Simulation summary

crystal, system, functional, remark, in-plane infrared intensity I_x + I_y per cell [km/mol]
α-cristobalite SiO2(101) with 4.9 single silanols per nm², "band of the bend of OH bonded to Hf and Si (the lower in wavenumber of 2 such; one mode per cell) at the reacting site after the step Ta-O-H* + HfCl4 → Ta-O-HfCl3* + HCl (earlier: TaCl5 binds at O-H and loses Cl as HCl, then H2O replaces the grafted group's Cl with OH, releasing HCl (four times)), 1.6 nm² cell", DFT (PBEsol), "not checked against measurements; the product may have lower forms; less sure, as it couples to atoms that were held; rough, from few k-points", 14